Calculated properties

compound & space group & case & functional & remark & electron affinity (EA) [eV] \\
\hline
ScNbCo2Sb2 & Pmn21 & (110) surface, 11.3 Å film & SOGGA & - & 3.79 \\
ZnTa2O6 & P42/mnm & (001) surface, 18.3 Å film & r2SCAN & - & 4.57 \\
Ba$_2$CN$_2$I$_2$ & C2/m, No. 12 & (010)-oriented surface, 11.9 Å film & r²SCAN+SOC & - & 1.43 \\
CdZn2STe2 & I-4m2 & (100) surface, 4.2 Å film & rMS-RPBEl & - & 3.21 \\
SrS & - & (001) film, about 15 Å thick, with Zn for the outermost Sr & BLYP & - & 6.06 \\
ordered ZrS$_{1.5}$Se$_{0.5}$ & Pmn2$_1$, No. 31 & nanosheet, 4 layers & rVV10 & doubtful & 5.55 \\
Na$_3$GaI$_4$ & I4/mmm, No. 139 & (100)-oriented surface, 16.0 Å film & PBEsol & - & 2.55 \\
RbAg$_2$Cl$_3$ & - & (010)-oriented film, about 8 Å thick (on the ordered crystal's own axes), with Au for the outermost Ag & LDA & - & 4.61 \\